- Se₂Te [No. 164], scheme: MBD, parts: layers: HSE06+MBD (on r²SCAN+rVV10's structures) interlayer binding energy at the HSE06+MBD level 13.9 meV Å⁻²
- BH₂O₅P [No. 1], scheme: MBD, parts: layers: HSE06+MBD (on r²SCAN+D4's structures) interlayer binding energy at the HSE06+MBD level 48.9 meV Å⁻²